crystal  symmetry  method  enthalpy of formation [eV per atom]
WSn4O11  P-1  DFT-r2SCAN  -1.93
ordered Ta0.5Nb2.5Sn  P-4m2  DFT-r2SCAN  -0.20
TiTaC2  P63/mmc  DFT-r2SCAN  -0.80
Be4Hf3LuGe4  P-6m2  DFT-PBEsol  -0.61
Mo2Zn2Li2O9  P-3c1  DFT-HSE06  -1.84
Ti2PoO6  Pnma  DFT-HSE06  -2.43
HfNb5AlSn  Pmm2  DFT-r2SCAN  -0.20
Sr3Ca6Sn2GeS12  Pmm2  r2SCAN+rVV10  -1.94
In4As3Se  I-42m  r2SCAN+rVV10  -0.33
BaSr2GaO4F  I4/mcm  DFT-r2SCAN  -3.05
Ni7Sr8H24  I4/mmm  DFT-r2SCAN  -0.49
W6VO12  R3  DFT-r2SCAN  -2.06
V3FeO8  Amm2  r2SCAN+U  -2.25
Y2Tc3Si  P63/mmc  r2SCAN+rVV10  -0.39
Ga2Ni3SbO8  R-3m  DFT-r2SCAN  -1.49
Ti15ScNaO32  Pmm2  B3LYP  -3.31
W3O12B2  P-3  DFT-r2SCAN  -2.31
NiZn2O4  P4122  r2SCAN+U  -1.31
rock salt MnN  -  DFT-r2SCAN  -0.59
AlLaTeO6  P312  DFT-r2SCAN  -2.59
B1 LuTe  -  DFT-r2SCAN  -1.23
AlSiC2  P-4m2  DFT-r2SCAN  0.09
MgKBO3  P213  r2SCAN+rVV10  -2.67
CsLaSeO3I2  P21/m  DFT-HSE06  -1.87